crystal, space group, theory, remark, result
rhombohedral La2S2Se, "R-3m, rhombohedral", r²SCAN+D3(BJ), -, direction-averaged hole mass mh (harmonic mean) 1.063 mₑ; arithmetic mean of the Voigt and Reuss shear moduli 11.23 GPa; Young's modulus (Voigt–Reuss–Hill average) 29.77 GPa; C11 84.01 GPa; C12 31.12 GPa
CaZrSi2O7, C2, vdW-DF, doubtful, direction-averaged hole mass mh (harmonic mean) 2.901 mₑ
rhombohedral perovskite lanthanum gallate, -, hybrid DFT (HSE06), doubtful, direction-averaged hole mass mh (harmonic mean) 1.250 mₑ
monoclinic ZnInGaSe2Te2, "C2, monoclinic", DFT-LDA, -, direction-averaged hole mass mh (harmonic mean) 0.177 mₑ